First-principles data

## YF3(010), reaction YCl* + F* + HCl(g) → YCl2* + HF(g) at a top Y atom (originally bonded to 8 F), 1.66 nm² cell
HSE06-D3(BJ)//r2SCAN+rVV10 results
remark: not checked against measurements
ΔE_uptake of the ligand: 0.00 eV

## (101̄4) surface of NiCl₂, reaction Ni* + Cl* + CH3OH(g) → Ni(OCH3)* + HCl(g) at a top Ni atom (originally bonded to 5 Cl), 1.44 nm² supercell
r2SCAN+rVV10 results
remark: not checked against measurements
ΔE_uptake of the ligand: 0.31 eV

## β-Ga₂O₃ (010), clean surface, reaction Ga(hfac)* + Hhfac(g) → Ga(hfac)2* + H* (on O) at a top Ga atom (originally bonded to 3 O), 1.37 nm² supercell
rev-vdW-DF2//r2SCAN+rVV10 results
remark: not checked against measurements; a state may be metastable; crowded by its periodic images; the surface is metastable, as it has a lower form
ΔE_uptake of the ligand: -2.35 eV

## anatase TiO₂(101) fluorinated to 10.3 F per nm², reaction Ti(CH3)3* + F* + CH4(g) → Ti(CH3)4* + HF(g) at a top Ti atom (originally bonded to 4 O and 2 F), 1.16 nm² supercell
r2SCAN+rVV10 results
remark: not checked against measurements; a state may be metastable
ΔE_uptake of the ligand: 2.58 eV

## fluorinated α-Al₂O₃(0001) with 15.3 F/nm², reaction AlH2* + F* + SiH4(g) → AlH3* + SiH3F(g) at a top Al atom (originally bonded to 3 O and 3 F), 1.37 nm² supercell
ωB97M-V//r2SCAN+rVV10 results
remark: not checked against measurements
ΔE_uptake of the ligand: 1.01 eV

## glassy AlF₃, reaction Al* + F* + Zn(C2H5)2(g) → Al(C2H5)* + ZnF(C2H5)(g) at a top Al atom (originally bonded to 5 F), 1.39 nm² supercell
rev-vdW-DF2//r2SCAN+rVV10 results
remark: not checked against measurements; one site of one small amorphous model
ΔE_uptake of the ligand: 0.60 eV

## beta-ZrF₄ (100), reaction Zr* + NH3(g) → Zr(NH3)* at a top Zr atom (originally bonded to 6 F), 1.54 nm² supercell
rev-vdW-DF2//r2SCAN+rVV10 results
remark: not checked against measurements
ΔE_uptake of the ligand: -1.41 eV

## GaF₃(011̄2) at its fivefold site, reaction Ga(NMe2)* + F* + Ga(NMe2)3(g) → Ga(NMe2)2* + GaF(NMe2)2(g) at a top Ga atom (originally bonded to 5 F), 2.01 nm² supercell
HSE06-D3(BJ)//r2SCAN+rVV10 results
remark: not checked against measurements; a state may be metastable; a structure isn't fully relaxed; its electronic state is in doubt
ΔE_uptake of the ligand: -1.44 eV